Relaxed structures from a DFT study of these cases:
- MoCl5 adsorbed on Si(100)-(2×1), with one NH2 and one H on each dimer, and every NH2 on the same side of the row
- the reaction N-H* + MoCl5 → N-MoCl4* + HCl on Si(100)-(2×1), with one NH2 and one H on each dimer, and every NH2 on the same side of the row
- the reaction Si-H* + MoCl5 → Si-Cl* + MoHCl4 on Si(100)-(2×1), with one NH2 and one H on each dimer, and every NH2 on the same side of the row
- the reaction MoCl5 → MoCl5* (in which the surface's Si-Si bond parts) on Si(100)-(2×1), with one NH2 and one H on each dimer, and every NH2 on the same side of the row

They can include metastable forms and reference structures, such as a clean host or a free molecule. Learned potentials proposed many of the starting structures, and made any amorphous part.

A slab (Cl5H28MoN4Si56, net moment 3 μB), relaxed in r2SCAN+rVV10 with the first 32 atoms held:
94
Lattice="10.8715 0 0 0 10.8715 0 0 0 30" pbc="T T F"
H 0.806 0.806 6.006
H 6.239 0.804 6
H 1.912 1.912 6.006
H 7.35 1.914 6
H 3.524 3.524 6.006
H 8.957 3.522 6
H 4.63 4.63 6.006
H 10.068 4.632 6
H 0.804 6.239 6
H 6.242 6.242 6.006
H 7.348 7.348 6.006
H 1.914 7.35 6
H 3.522 8.957 6
H 8.959 8.959 6.006
H 4.632 10.068 6
H 10.066 10.066 6.006
Si 0 0 6.928
Si 5.436 0 6.928
Si 2.718 2.718 6.928
Si 8.154 2.718 6.928
Si 0 5.436 6.928
Si 5.436 5.436 6.928
Si 2.718 8.154 6.928
Si 8.154 8.154 6.928
Si 4.077 1.359 8.287
Si 9.513 1.359 8.287
Si 1.359 4.077 8.287
Si 6.795 4.077 8.287
Si 4.077 6.795 8.287
Si 9.513 6.795 8.287
Si 1.359 9.513 8.287
Si 6.795 9.513 8.287
Si 8.143 0.02 9.642
Si 5.465 2.7 9.641
Si 10.845 2.742 9.641
Si 8.165 5.418 9.649
Si 2.694 5.464 9.638
Si 5.412 8.168 9.644
Si 2.737 10.836 9.644
Si 0.024 8.142 9.651
Si 1.342 1.343 10.91
Si 4.102 4.109 10.907
Si 6.781 6.791 10.939
Si 9.523 9.528 10.944
Si 6.813 1.36 11.069
Si 9.51 4.081 11.079
Si 1.369 6.805 11.079
Si 4.055 9.477 11.081
Si 2.739 2.71 12.158
Si 8.159 8.15 12.235
Si 0.012 0.009 12.297
Si 5.403 5.468 12.291
Si 5.451 10.838 12.417
Si 8.16 2.725 12.488
Si 10.865 5.458 12.462
Si 2.721 8.115 12.531
Si 4.05 1.424 13.615
Si 1.47 4.015 13.628
Si 6.719 4.15 13.717
Si 9.436 6.875 13.739
Si 6.853 9.434 13.699
Si 9.535 1.279 13.792
Si 1.268 9.527 13.788
Si 4.104 6.694 13.879
Si 2.275 0.501 14.819
Si 0.581 2.203 14.81
Si 4.964 3.147 14.916
Si 7.64 5.941 14.936
Si 3.218 4.786 15.005
Si 5.947 7.672 14.983
Si 10.305 8.674 14.995
Si 8.586 10.343 15.019
Cl 2.468 7.862 16.046
H 5.337 2.706 16.294
H 8.019 5.573 16.338
H 10.566 8.327 16.418
N 0.533 2.771 16.622
H 1.326 3.497 16.746
N 2.565 4.749 16.653
N 5.726 8.248 16.655
N 8.115 10.576 16.657
Cl 2.92 0.366 16.835
H 10.53 3.217 16.891
H 2.076 5.621 16.862
H 6.394 8.993 16.87
H 7.32 0.243 16.973
H 0.705 2.006 17.277
H 5.923 7.497 17.321
H 3.286 4.698 17.373
H 8.704 10.303 17.43
Mo 3.805 8.806 17.87
Cl 4.316 6.697 18.818
Cl 5.34 10.214 19.016
Cl 1.886 9.185 19.183

A slab (Cl5H28MoN4Si56, net moment 1.2 μB), relaxed in r2SCAN+rVV10 with the first 32 atoms held:
94
Lattice="10.8715 0 0 0 10.8715 0 0 0 30" pbc="T T F"
H 0.806 0.806 6.006
H 6.239 0.804 6
H 1.912 1.912 6.006
H 7.35 1.914 6
H 3.524 3.524 6.006
H 8.957 3.522 6
H 4.63 4.63 6.006
H 10.068 4.632 6
H 0.804 6.239 6
H 6.242 6.242 6.006
H 7.348 7.348 6.006
H 1.914 7.35 6
H 3.522 8.957 6
H 8.959 8.959 6.006
H 4.632 10.068 6
H 10.066 10.066 6.006
Si 0 0 6.928
Si 5.436 0 6.928
Si 2.718 2.718 6.928
Si 8.154 2.718 6.928
Si 0 5.436 6.928
Si 5.436 5.436 6.928
Si 2.718 8.154 6.928
Si 8.154 8.154 6.928
Si 4.077 1.359 8.287
Si 9.513 1.359 8.287
Si 1.359 4.077 8.287
Si 6.795 4.077 8.287
Si 4.077 6.795 8.287
Si 9.513 6.795 8.287
Si 1.359 9.513 8.287
Si 6.795 9.513 8.287
Si 8.132 0.023 9.65
Si 10.846 2.737 9.647
Si 8.172 5.408 9.646
Si 2.7 5.455 9.644
Si 0.022 8.138 9.647
Si 5.413 8.181 9.644
Si 2.735 10.854 9.649
Si 5.466 2.694 9.651
Si 1.346 1.357 10.93
Si 4.083 4.079 10.922
Si 6.788 6.793 10.915
Si 9.516 9.524 10.93
Si 6.805 1.356 11.095
Si 9.489 4.047 11.081
Si 1.366 6.796 11.07
Si 4.092 9.532 11.079
Si 2.733 2.703 12.232
Si 8.153 8.148 12.229
Si 10.848 0.022 12.279
Si 5.44 5.44 12.252
Si 0 5.411 12.443
Si 5.446 0.011 12.515
Si 8.154 2.689 12.54
Si 2.741 8.163 12.465
Si 1.436 4.008 13.675
Si 6.699 4.13 13.748
Si 4.163 6.756 13.73
Si 9.447 6.828 13.679
Si 6.878 9.427 13.738
Si 1.317 9.592 13.697
Si 4.016 1.453 13.762
Si 9.597 1.296 13.851
Si 7.679 5.901 14.926
Si 10.43 8.588 14.877
Si 2.231 0.49 14.955
Si 0.596 2.244 15.022
Si 4.866 3.291 14.969
Si 3.186 4.995 14.951
Si 6.012 7.617 15.006
Si 8.713 10.259 14.979
H 8.071 5.583 16.33
H 10.788 8.217 16.285
H 2.57 0.088 16.351
Cl 8.037 2.5 16.37
H 5.144 3.058 16.406
Cl 5.56 0.3 16.547
N 2.815 5.46 16.567
N 0.469 2.793 16.656
N 5.892 8 16.683
H 10.649 3.517 16.82
H 2.439 6.377 16.758
N 8.305 10.218 16.753
H 7.664 9.42 16.884
H 5.361 8.798 17.01
H 2.409 4.766 17.181
H 9.142 9.989 17.286
H 0.329 2.086 17.37
H 5.871 7.247 17.357
Mo 7.296 0.932 18.019
Cl 9.409 1.051 18.981
Cl 6.133 2.501 19.155
Cl 6.735 10.042 19.439

A slab (Cl5H28MoN4Si56, net moment 3 μB), relaxed in r2SCAN+rVV10 with the first 32 atoms held:
94
Lattice="10.8715 0 0 0 10.8715 0 0 0 30" pbc="T T F"
H 0.806 0.806 6.006
H 6.239 0.804 6
H 1.912 1.912 6.006
H 7.35 1.914 6
H 3.524 3.524 6.006
H 8.957 3.522 6
H 4.63 4.63 6.006
H 10.068 4.632 6
H 0.804 6.239 6
H 6.242 6.242 6.006
H 7.348 7.348 6.006
H 1.914 7.35 6
H 3.522 8.957 6
H 8.959 8.959 6.006
H 4.632 10.068 6
H 10.066 10.066 6.006
Si 0 0 6.928
Si 5.436 0 6.928
Si 2.718 2.718 6.928
Si 8.154 2.718 6.928
Si 0 5.436 6.928
Si 5.436 5.436 6.928
Si 2.718 8.154 6.928
Si 8.154 8.154 6.928
Si 4.077 1.359 8.287
Si 9.513 1.359 8.287
Si 1.359 4.077 8.287
Si 6.795 4.077 8.287
Si 4.077 6.795 8.287
Si 9.513 6.795 8.287
Si 1.359 9.513 8.287
Si 6.795 9.513 8.287
Si 8.137 0.021 9.642
Si 5.461 2.699 9.641
Si 10.844 2.748 9.64
Si 8.166 5.417 9.645
Si 2.697 5.461 9.641
Si 0.028 8.138 9.649
Si 5.417 8.168 9.646
Si 2.735 10.838 9.644
Si 1.346 1.355 10.907
Si 4.096 4.1 10.917
Si 6.786 6.785 10.94
Si 9.517 9.518 10.932
Si 6.8 1.358 11.07
Si 9.513 4.091 11.078
Si 1.375 6.805 11.083
Si 4.057 9.48 11.079
Si 2.734 2.709 12.186
Si 8.17 8.136 12.239
Si 10.868 0.018 12.264
Si 5.411 5.457 12.292
Si 5.443 10.832 12.429
Si 8.149 2.736 12.469
Si 0.002 5.463 12.47
Si 2.744 8.106 12.533
Si 4.052 1.424 13.649
Si 1.461 4.022 13.653
Si 6.735 4.157 13.725
Si 6.833 9.394 13.682
Si 1.284 9.555 13.729
Si 9.516 1.287 13.751
Si 9.466 6.885 13.762
Si 4.137 6.68 13.878
Si 2.225 0.531 14.804
Si 0.525 2.217 14.805
Si 4.976 3.157 14.925
Si 10.293 8.782 14.92
Si 3.218 4.783 15.029
Si 7.675 5.936 14.956
Si 5.971 7.646 15.047
Si 8.508 10.403 14.967
Cl 2.531 7.803 16.23
H 5.337 2.73 16.31
H 8.06 5.534 16.346
H 10.569 8.438 16.37
N 7.833 10.809 16.49
N 0.368 2.726 16.615
N 2.625 4.683 16.689
N 5.751 8.138 16.685
Cl 2.728 0.231 16.84
H 1.205 3.317 16.842
H 10.416 3.3 16.795
H 7.045 10.238 16.779
H 2.111 5.51 16.994
H 4.812 8.295 17.032
H 8.462 0.096 17.271
H 0.311 1.908 17.254
H 3.353 4.525 17.379
H 6.335 7.732 17.402
Mo 1.114 9.099 17.7
Cl 10.55 0.07 18.381
Cl 10.842 7.229 18.535
Cl 2.661 9.22 19.424

A slab (Cl5H28MoN4Si56, net moment 1.2 μB), relaxed in r2SCAN+rVV10 with the first 32 atoms held:
94
Lattice="10.8715 0 0 0 10.8715 0 0 0 30" pbc="T T F"
H 0.806 0.806 6.006
H 6.239 0.804 6
H 1.912 1.912 6.006
H 7.35 1.914 6
H 3.524 3.524 6.006
H 8.957 3.522 6
H 4.63 4.63 6.006
H 10.068 4.632 6
H 0.804 6.239 6
H 6.242 6.242 6.006
H 7.348 7.348 6.006
H 1.914 7.35 6
H 3.522 8.957 6
H 8.959 8.959 6.006
H 4.632 10.068 6
H 10.066 10.066 6.006
Si 0 0 6.928
Si 5.436 0 6.928
Si 2.718 2.718 6.928
Si 8.154 2.718 6.928
Si 0 5.436 6.928
Si 5.436 5.436 6.928
Si 2.718 8.154 6.928
Si 8.154 8.154 6.928
Si 4.077 1.359 8.287
Si 9.513 1.359 8.287
Si 1.359 4.077 8.287
Si 6.795 4.077 8.287
Si 4.077 6.795 8.287
Si 9.513 6.795 8.287
Si 1.359 9.513 8.287
Si 6.795 9.513 8.287
Si 5.467 2.693 9.649
Si 10.847 2.736 9.646
Si 8.173 5.406 9.645
Si 2.701 5.456 9.642
Si 0.021 8.141 9.649
Si 5.413 8.181 9.644
Si 2.733 10.852 9.65
Si 8.131 0.022 9.651
Si 1.345 1.357 10.932
Si 4.088 4.081 10.916
Si 6.79 6.793 10.912
Si 9.517 9.529 10.938
Si 6.8 1.351 11.095
Si 9.491 4.047 11.082
Si 1.369 6.8 11.067
Si 4.09 9.528 11.08
Si 2.745 2.701 12.222
Si 8.156 8.143 12.229
Si 10.851 0.024 12.291
Si 5.437 5.445 12.251
Si 0.004 5.416 12.435
Si 5.44 0.005 12.518
Si 8.149 2.686 12.533
Si 2.742 8.16 12.474
Si 1.436 4 13.65
Si 6.7 4.13 13.736
Si 4.159 6.747 13.742
Si 9.454 6.826 13.68
Si 6.871 9.414 13.735
Si 1.322 9.596 13.709
Si 4 1.439 13.763
Si 9.582 1.297 13.86
Si 3.175 4.944 14.94
Si 7.695 5.884 14.923
Si 10.429 8.59 14.88
Si 2.192 0.522 14.96
Si 0.532 2.291 15.013
Si 4.877 3.276 14.954
Si 6.023 7.591 15.006
Si 8.699 10.25 14.978
Cl 7.94 2.419 16.333
H 8.079 5.556 16.327
H 10.772 8.22 16.292
H 2.539 0.123 16.354
H 5.136 3.052 16.398
N 0.231 3 16.536
Cl 5.489 0.227 16.556
N 2.68 5.202 16.585
N 5.922 7.955 16.69
N 8.276 10.195 16.75
H 2.03 5.947 16.797
H 0.976 3.552 16.945
H 7.649 9.385 16.868
H 5.354 8.707 17.057
H 10.497 2.577 17.226
H 3.379 5.134 17.311
H 9.112 9.979 17.29
H 6.062 7.225 17.373
Mo 7.228 0.885 18.009
Cl 9.341 1.087 18.956
Cl 6.057 2.434 19.168
Cl 6.736 9.97 19.427

A slab (Cl5H28MoN4Si56, net moment 3 μB), relaxed in r2SCAN+rVV10 with the first 32 atoms held:
94
Lattice="10.8715 0 0 0 10.8715 0 0 0 30" pbc="T T F"
H 0.806 0.806 6.006
H 6.239 0.804 6
H 1.912 1.912 6.006
H 7.35 1.914 6
H 3.524 3.524 6.006
H 8.957 3.522 6
H 4.63 4.63 6.006
H 10.068 4.632 6
H 0.804 6.239 6
H 6.242 6.242 6.006
H 7.348 7.348 6.006
H 1.914 7.35 6
H 3.522 8.957 6
H 8.959 8.959 6.006
H 4.632 10.068 6
H 10.066 10.066 6.006
Si 0 0 6.928
Si 5.436 0 6.928
Si 2.718 2.718 6.928
Si 8.154 2.718 6.928
Si 0 5.436 6.928
Si 5.436 5.436 6.928
Si 2.718 8.154 6.928
Si 8.154 8.154 6.928
Si 4.077 1.359 8.287
Si 9.513 1.359 8.287
Si 1.359 4.077 8.287
Si 6.795 4.077 8.287
Si 4.077 6.795 8.287
Si 9.513 6.795 8.287
Si 1.359 9.513 8.287
Si 6.795 9.513 8.287
Si 8.124 0.029 9.64
Si 5.449 2.704 9.646
Si 10.856 2.737 9.636
Si 8.174 5.414 9.635
Si 2.701 5.454 9.648
Si 0.033 8.122 9.638
Si 5.411 8.173 9.643
Si 2.734 10.861 9.664
Si 4.097 4.103 10.944
Si 6.809 6.803 10.914
Si 9.528 9.52 10.886
Si 1.363 1.398 10.956
Si 6.771 1.359 11.077
Si 9.504 4.059 11.054
Si 1.362 6.776 11.088
Si 4.065 9.489 11.088
Si 8.175 8.172 12.205
Si 0.012 10.853 12.221
Si 2.741 2.773 12.298
Si 5.489 5.436 12.261
Si 8.166 2.696 12.457
Si 10.834 5.427 12.46
Si 2.71 8.121 12.508
Si 5.415 10.858 12.473
Si 9.536 1.21 13.686
Si 3.94 1.375 13.734
Si 1.226 3.878 13.734
Si 6.801 4.145 13.734
Si 9.426 6.874 13.702
Si 6.905 9.468 13.681
Si 1.276 9.571 13.72
Si 4.262 6.777 13.751
Si 5.067 3.061 14.892
Si 10.35 8.65 14.928
Si 2.158 0.46 15.009
Si 0.357 2.088 15.011
Si 7.673 5.967 14.969
Si 6.041 7.751 14.99
Si 8.644 10.365 14.998
N 1.959 4.81 15.248
Si 3.778 5.024 15.238
H 1.504 5.722 15.322
H 5.713 2.291 16.054
H 1.669 4.263 16.081
H 10.75 8.24 16.309
H 2.563 10.822 16.342
H 8.111 5.643 16.351
N 10.704 2.75 16.506
N 5.802 8.408 16.55
N 8.368 10.87 16.602
H 9.711 2.875 16.68
H 5.603 9.393 16.684
H 8.103 0.951 16.831
Cl 4.316 5.554 17.207
H 5.503 7.862 17.342
H 7.934 10.234 17.257
H 0.317 2.517 17.362
Cl 2.761 2.638 17.404
Cl 7.527 3.311 17.72
Mo 5.156 2.891 17.789
Cl 5.378 0.581 18.06
Cl 4.878 3.529 19.98

A slab (Cl5H28MoN4Si56, net moment 3 μB), relaxed in r2SCAN+rVV10 with the first 32 atoms held:
94
Lattice="10.8715 0 0 0 10.8715 0 0 0 30" pbc="T T F"
H 0.806 0.806 6.006
H 6.239 0.804 6
H 1.912 1.912 6.006
H 7.35 1.914 6
H 3.524 3.524 6.006
H 8.957 3.522 6
H 4.63 4.63 6.006
H 10.068 4.632 6
H 0.804 6.239 6
H 6.242 6.242 6.006
H 7.348 7.348 6.006
H 1.914 7.35 6
H 3.522 8.957 6
H 8.959 8.959 6.006
H 4.632 10.068 6
H 10.066 10.066 6.006
Si 0 0 6.928
Si 5.436 0 6.928
Si 2.718 2.718 6.928
Si 8.154 2.718 6.928
Si 0 5.436 6.928
Si 5.436 5.436 6.928
Si 2.718 8.154 6.928
Si 8.154 8.154 6.928
Si 4.077 1.359 8.287
Si 9.513 1.359 8.287
Si 1.359 4.077 8.287
Si 6.795 4.077 8.287
Si 4.077 6.795 8.287
Si 9.513 6.795 8.287
Si 1.359 9.513 8.287
Si 6.795 9.513 8.287
Si 8.129 0.021 9.641
Si 5.445 2.698 9.645
Si 10.849 2.75 9.639
Si 8.169 5.433 9.645
Si 2.699 5.452 9.647
Si 0.025 8.125 9.644
Si 5.418 8.171 9.648
Si 2.752 10.84 9.64
Si 1.371 1.363 10.894
Si 4.078 4.083 10.944
Si 6.791 6.801 10.949
Si 9.501 9.496 10.913
Si 6.773 1.348 11.068
Si 9.523 4.109 11.068
Si 1.378 6.801 11.082
Si 4.069 9.488 11.086
Si 0.034 10.846 12.183
Si 2.702 2.71 12.254
Si 5.429 5.444 12.274
Si 8.142 8.175 12.279
Si 8.135 2.747 12.409
Si 0.01 5.47 12.489
Si 2.756 8.105 12.514
Si 5.437 10.832 12.479
Si 9.547 1.277 13.566
Si 4.029 1.415 13.714
Si 1.445 4.05 13.749
Si 6.748 4.144 13.713
Si 1.291 9.549 13.716
Si 4.156 6.67 13.837
Si 9.451 6.893 13.758
Si 6.829 9.425 13.796
Si 2.166 0.525 14.848
Si 0.451 2.192 14.774
Si 4.988 3.17 14.933
Si 10.299 8.779 14.914
Si 8.617 10.487 14.926
Si 7.686 5.918 14.956
Si 3.253 4.818 15.067
Si 5.955 7.594 15.078
Cl 2.531 7.885 15.95
H 5.387 2.746 16.312
H 8.087 5.5 16.335
H 10.475 8.437 16.384
N 8.438 0.328 16.521
N 10.728 2.354 16.579
H 7.518 0.688 16.748
H 9.886 1.741 16.701
N 2.766 4.775 16.722
N 5.632 7.822 16.738
H 10.488 3.308 16.847
Cl 2.424 0.206 16.945
H 2.051 5.431 17.032
H 4.742 8.137 17.099
H 0.565 2.022 17.239
H 8.782 10.649 17.311
H 3.507 4.766 17.413
H 6.366 7.854 17.428
Mo 1.101 8.754 17.684
Cl 0.185 6.632 18.16
Cl 10.428 10.147 18.854
Cl 2.8 8.722 19.268

A slab (H28N4Si56), relaxed in r2SCAN+rVV10 with the first 32 atoms held:
88
Lattice="10.8715 0 0 0 10.8715 0 0 0 30" pbc="T T F"
H 0.806 0.806 6.006
H 6.239 0.804 6
H 1.912 1.912 6.006
H 7.35 1.914 6
H 3.524 3.524 6.006
H 8.957 3.522 6
H 4.63 4.63 6.006
H 10.068 4.632 6
H 0.804 6.239 6
H 6.242 6.242 6.006
H 7.348 7.348 6.006
H 1.914 7.35 6
H 3.522 8.957 6
H 8.959 8.959 6.006
H 4.632 10.068 6
H 10.066 10.066 6.006
Si 0 0 6.928
Si 5.436 0 6.928
Si 2.718 2.718 6.928
Si 8.154 2.718 6.928
Si 0 5.436 6.928
Si 5.436 5.436 6.928
Si 2.718 8.154 6.928
Si 8.154 8.154 6.928
Si 4.077 1.359 8.287
Si 9.513 1.359 8.287
Si 1.359 4.077 8.287
Si 6.795 4.077 8.287
Si 4.077 6.795 8.287
Si 9.513 6.795 8.287
Si 1.359 9.513 8.287
Si 6.795 9.513 8.287
Si 8.127 0.026 9.648
Si 5.471 2.696 9.64
Si 10.85 2.735 9.642
Si 8.168 5.412 9.643
Si 2.694 5.466 9.644
Si 0.022 8.139 9.644
Si 5.411 8.177 9.645
Si 2.74 10.839 9.644
Si 1.351 1.344 10.916
Si 4.094 4.085 10.901
Si 6.786 6.791 10.924
Si 9.514 9.523 10.924
Si 6.793 1.36 11.097
Si 9.502 4.066 11.072
Si 1.366 6.815 11.084
Si 4.079 9.507 11.089
Si 2.777 2.671 12.183
Si 8.166 8.139 12.223
Si 5.424 5.441 12.256
Si 0.011 10.859 12.267
Si 10.863 5.435 12.441
Si 5.421 0.008 12.492
Si 8.161 2.716 12.504
Si 2.713 8.172 12.51
Si 1.465 3.985 13.591
Si 6.711 4.147 13.739
Si 9.455 6.862 13.721
Si 6.879 9.436 13.692
Si 9.584 1.273 13.777
Si 3.934 1.371 13.76
Si 4.141 6.728 13.767
Si 1.341 9.657 13.773
Si 0.694 2.101 14.765
Si 4.914 3.18 14.921
Si 3.195 4.869 14.907
Si 7.65 5.948 14.939
Si 10.405 8.658 14.91
Si 5.96 7.679 14.968
Si 8.646 10.329 14.973
Si 2.322 0.407 15.232
H 5.254 2.869 16.349
H 8.034 5.571 16.343
H 10.741 8.264 16.323
N 0.357 2.932 16.498
H 10.34 3.429 16.525
N 2.522 5.046 16.558
N 5.683 8.249 16.605
N 8.051 10.715 16.565
H 1.121 3.626 16.666
H 1.987 5.902 16.68
H 4.962 8.957 16.696
H 7.356 10.056 16.905
H 0.373 2.243 17.246
H 8.735 0.004 17.292
H 3.219 5.021 17.294
H 5.537 7.544 17.315

A slab (Cl4H27MoN4Si56, net moment 3 μB), relaxed in r2SCAN+rVV10 with the first 32 atoms held:
92
Lattice="10.8715 0 0 0 10.8715 0 0 0 30" pbc="T T F"
H 0.806 0.806 6.006
H 6.239 0.804 6
H 1.912 1.912 6.006
H 7.35 1.914 6
H 3.524 3.524 6.006
H 8.957 3.522 6
H 4.63 4.63 6.006
H 10.068 4.632 6
H 0.804 6.239 6
H 6.242 6.242 6.006
H 7.348 7.348 6.006
H 1.914 7.35 6
H 3.522 8.957 6
H 8.959 8.959 6.006
H 4.632 10.068 6
H 10.066 10.066 6.006
Si 0 0 6.928
Si 5.436 0 6.928
Si 2.718 2.718 6.928
Si 8.154 2.718 6.928
Si 0 5.436 6.928
Si 5.436 5.436 6.928
Si 2.718 8.154 6.928
Si 8.154 8.154 6.928
Si 4.077 1.359 8.287
Si 9.513 1.359 8.287
Si 1.359 4.077 8.287
Si 6.795 4.077 8.287
Si 4.077 6.795 8.287
Si 9.513 6.795 8.287
Si 1.359 9.513 8.287
Si 6.795 9.513 8.287
Si 8.143 0.021 9.646
Si 5.468 2.69 9.622
Si 8.194 5.388 9.638
Si 2.693 5.462 9.639
Si 5.411 8.177 9.639
Si 10.846 2.734 9.653
Si 0.012 8.156 9.659
Si 2.714 10.867 9.655
Si 4.103 4.08 10.881
Si 6.817 6.783 10.877
Si 1.331 1.37 10.972
Si 9.53 9.562 10.973
Si 6.792 1.353 11.06
Si 9.498 4.03 11.11
Si 1.34 6.788 11.073
Si 4.061 9.524 11.062
Si 2.775 2.72 12.205
Si 5.476 5.421 12.194
Si 8.179 8.117 12.196
Si 10.832 0.079 12.391
Si 2.696 8.168 12.447
Si 5.453 10.862 12.446
Si 8.106 2.676 12.525
Si 10.859 5.41 12.478
Si 4.199 6.765 13.604
Si 6.866 9.387 13.636
Si 4.062 1.444 13.698
Si 1.594 4.116 13.663
Si 9.443 6.851 13.716
Si 6.707 4.156 13.753
Si 1.266 9.557 13.756
Si 9.358 1.209 13.949
Si 2.351 0.408 14.931
Si 3.324 5.08 14.925
Si 7.63 5.967 14.941
Si 5.919 7.668 14.902
H 9.786 3.235 14.994
Si 4.902 3.261 14.961
Si 10.351 8.611 14.976
Si 1.043 2.382 15.108
Si 8.513 10.187 15.078
N 10.148 2.299 15.195
H 2.808 0.056 16.306
H 8.007 5.633 16.346
H 10.748 8.142 16.335
H 5.165 2.88 16.372
N 3.03 5.776 16.482
H 2.716 6.736 16.502
N 5.512 8.174 16.519
H 4.887 8.967 16.606
N 7.685 10.333 16.564
H 7.041 9.583 16.8
Cl 1.557 2.966 17.141
H 5.205 7.441 17.147
H 2.584 5.247 17.216
Cl 7.673 2.676 17.262
H 8.142 10.706 17.381
Cl 10.683 0.165 17.492
Mo 9.936 2.371 17.522
Cl 10.05 3.2 19.664

A slab (Cl4H27MoN4Si56, net moment 3 μB), relaxed in r2SCAN+rVV10 with the first 32 atoms held:
92
Lattice="10.8715 0 0 0 10.8715 0 0 0 30" pbc="T T F"
H 0.806 0.806 6.006
H 6.239 0.804 6
H 1.912 1.912 6.006
H 7.35 1.914 6
H 3.524 3.524 6.006
H 8.957 3.522 6
H 4.63 4.63 6.006
H 10.068 4.632 6
H 0.804 6.239 6
H 6.242 6.242 6.006
H 7.348 7.348 6.006
H 1.914 7.35 6
H 3.522 8.957 6
H 8.959 8.959 6.006
H 4.632 10.068 6
H 10.066 10.066 6.006
Si 0 0 6.928
Si 5.436 0 6.928
Si 2.718 2.718 6.928
Si 8.154 2.718 6.928
Si 0 5.436 6.928
Si 5.436 5.436 6.928
Si 2.718 8.154 6.928
Si 8.154 8.154 6.928
Si 4.077 1.359 8.287
Si 9.513 1.359 8.287
Si 1.359 4.077 8.287
Si 6.795 4.077 8.287
Si 4.077 6.795 8.287
Si 9.513 6.795 8.287
Si 1.359 9.513 8.287
Si 6.795 9.513 8.287
Si 8.145 0.024 9.64
Si 5.449 2.703 9.63
Si 10.849 2.731 9.645
Si 8.189 5.398 9.644
Si 2.694 5.466 9.646
Si 5.406 8.176 9.638
Si 2.73 10.858 9.648
Si 0.02 8.138 9.657
Si 1.364 1.377 10.945
Si 4.089 4.094 10.915
Si 6.797 6.787 10.89
Si 9.534 9.547 10.949
Si 6.783 1.355 11.042
Si 9.512 4.041 11.096
Si 1.348 6.786 11.096
Si 4.059 9.508 11.073
Si 2.743 2.738 12.238
Si 5.469 5.43 12.237
Si 8.157 8.144 12.191
Si 0.039 0.025 12.317
Si 5.444 10.869 12.434
Si 8.108 2.689 12.476
Si 10.87 5.397 12.494
Si 2.703 8.16 12.491
Si 9.403 1.146 13.742
Si 4.051 1.443 13.675
Si 4.179 6.744 13.688
Si 9.429 6.858 13.664
Si 6.803 9.369 13.663
Si 1.55 4.079 13.757
Si 6.739 4.154 13.766
Si 1.301 9.583 13.812
Si 4.943 3.216 14.945
Si 7.655 5.979 14.937
Si 8.572 10.179 14.93
Si 2.402 0.445 15.011
Si 3.338 5.005 14.98
Si 5.928 7.648 14.956
Si 10.363 8.566 14.966
N 10.132 2.031 15.119
Si 0.977 2.361 15.243
H 9.61 2.908 15.233
H 3.055 0.061 16.29
H 5.232 2.802 16.346
H 8.065 5.723 16.342
H 10.651 7.969 16.294
H 7.286 0.391 16.647
N 3.124 5.553 16.605
N 5.677 8.198 16.584
N 8.179 10.771 16.604
H 5.049 8.979 16.722
H 2.606 6.406 16.765
Cl 8.007 3.053 17.037
Mo 9.663 1.335 17.283
Cl 0.911 3.007 17.298
H 2.916 4.885 17.333
H 5.465 7.484 17.27
H 8.12 10.01 17.282
Cl 0.447 10.467 17.293
Cl 9.148 0.932 19.52

A slab (H28N4Si56), relaxed in r2SCAN+rVV10 with the first 32 atoms held:
88
Lattice="10.8715 0 0 0 10.8715 0 0 0 30" pbc="T T F"
H 0.806 0.806 6.005
H 6.239 0.804 6
H 1.912 1.912 6.005
H 7.35 1.914 6
H 3.524 3.524 6.005
H 8.957 3.522 6
H 4.63 4.63 6.005
H 10.068 4.632 6
H 0.804 6.239 6
H 6.242 6.242 6.005
H 7.348 7.348 6.005
H 1.914 7.35 6
H 3.522 8.957 6
H 8.959 8.959 6.005
H 4.632 10.068 6
H 10.066 10.066 6.005
Si 0 0 6.928
Si 5.436 0 6.928
Si 2.718 2.718 6.928
Si 8.154 2.718 6.928
Si 0 5.436 6.928
Si 5.436 5.436 6.928
Si 2.718 8.154 6.928
Si 8.154 8.154 6.928
Si 4.077 1.359 8.287
Si 9.513 1.359 8.287
Si 1.359 4.077 8.287
Si 6.795 4.077 8.287
Si 4.077 6.795 8.287
Si 9.513 6.795 8.287
Si 1.359 9.513 8.287
Si 6.795 9.513 8.287
Si 8.131 0.023 9.644
Si 5.459 2.697 9.643
Si 10.849 2.741 9.642
Si 8.172 5.414 9.643
Si 2.696 5.46 9.645
Si 0.025 8.132 9.643
Si 5.412 8.176 9.645
Si 2.74 10.846 9.641
Si 1.357 1.354 10.915
Si 4.081 4.082 10.922
Si 6.79 6.793 10.924
Si 9.515 9.513 10.919
Si 6.794 1.359 11.081
Si 9.51 4.078 11.077
Si 1.364 6.8 11.083
Si 4.073 9.51 11.082
Si 2.73 2.703 12.224
Si 8.16 8.148 12.233
Si 0.003 10.869 12.24
Si 5.433 5.439 12.254
Si 8.16 2.713 12.478
Si 0.003 5.436 12.47
Si 2.725 8.151 12.494
Si 5.439 10.862 12.477
Si 9.599 1.294 13.729
Si 4.012 1.427 13.724
Si 1.443 3.999 13.691
Si 6.726 4.14 13.725
Si 9.452 6.869 13.726
Si 6.886 9.446 13.716
Si 1.285 9.585 13.733
Si 4.16 6.733 13.76
Si 2.209 0.513 14.94
Si 4.919 3.234 14.931
Si 7.659 5.933 14.931
Si 10.359 8.666 14.949
Si 0.521 2.243 14.96
Si 3.185 4.947 14.956
Si 5.981 7.667 14.973
Si 8.666 10.39 14.966
H 2.588 0.139 16.341
H 5.298 2.851 16.331
H 8.029 5.563 16.337
H 10.729 8.291 16.348
N 2.562 5.404 16.507
N 8.326 0.014 16.603
N 0.224 2.787 16.596
N 5.75 8.163 16.633
H 7.858 0.906 16.708
H 10.485 3.592 16.679
H 5.095 8.912 16.811
H 2.03 4.7 17.005
H 3.135 5.94 17.141
H 10.777 2.075 17.244
H 7.851 10.197 17.175
H 5.645 7.444 17.335
